An O atom (bonded to 2 In and 1 Ga at 1.81 to 2.16 Å) in amorphous ternary oxide containing indium and gallium in a mole ratio of 3 to 1 (quenched, defect-free, sample ID 7) was studied in HSE06 on r2SCAN geometries (remark: such values missed their lab check; a learned potential made the glass), where its NQCC C_Q for ¹⁷O equals 5.75 MHz.
An O atom (neighbours Ga at 1.89 Å (which has 4 O), Ga at 1.92 Å (5 O), Zn at 1.92 Å (4 O); H at 2.25 Å; 2.25 Å from the defect) at interstitial H (charge -1; as H on metal; nearest metals Ga at 1.6 Å, Ga at 1.7 Å, Ga at 2.8 Å, Ga at 3.0 Å and Ga at 3.1 Å) in amorphous ternary oxide containing gallium and zinc in a mole ratio of 5 to 1 was studied in LAK on r2SCAN geometries (remark: such values missed their lab check; a learned potential made the glass; usually not the lowest form at this charge), where its NQCC C_Q for ¹⁷O equals 5.13 MHz and its quadrupole asymmetry parameter η equals 0.60.